Computed values

At the PBEsol level, the point defect v$_\text{P}$ (q = 0) (5-fold site) in monoclinic CuP$_2$ (copper diphosphide) (No. 14) (24-atom cell, P-rich growth conditions) shows a defect formation energy of 2.3 eV.

According to LDA, the Oᵢ× defect in Ga₂InAlO₆ (R3) (40 atoms per supercell, pure elements as reference) (remark: doubtful: it includes the strain energy of another functional's geometry) has a defect formation energy of 1.9 eV.

At the r2SCAN level, the point defect Sb$_\text{As}$ (q = 0) (site 1 of 5) in trigonal In$_4$Ga$_2$As$_5$Sb (No. 156) (supercell size: 36 atoms, reference: pure elements) (remark: doubtful: it includes the strain energy of another functional's geometry) shows a defect formation energy of 0.1 eV.

According to PET-OMat-S (machine-learned potential), the point defect H$_\text{i}$ (q = 0) in monoclinic Ga$_3$AlN$_4$ (No. 8) (supercell size: 32 atoms, reference: pure elements) has a defect formation energy of 1.8 eV.

According to r²SCAN+D3(BJ), a neutral In-on-Ga antisite in Y2GaInN4 (R-3m) (32-atom cell, from the pure elements) (remark: doubtful: it includes the strain energy of another functional's geometry) has a defect formation energy of 0.1 eV.

According to PBEsol, the point defect v$_\text{S}$ (q = 0) in tetragonal NiS (nickel monosulfide) (No. 131) (32-atom cell, S-rich growth conditions) (remark: doubtful: it includes the strain energy of another functional's geometry) has a defect formation energy of 3.6 eV.

At the PET-MAD-S 1.6 (machine-learned potential) level, the point defect v$_\text{I}$ (q = 0) in rhombohedral Au$_2$S$_3$I (No. 166) (supercell size: 24 atoms, reference: pure elements) shows a defect formation energy of 0.0 eV.

According to PET-MAD-S 1.6 (machine-learned potential), the point defect v$_\text{C}$ (q = 0) in trigonal Nb$_2$CN (No. 164) ((0001) biaxial strain ε = +2%, 36-atom cell, relative to the pure elements) has a defect formation energy of 0.9 eV.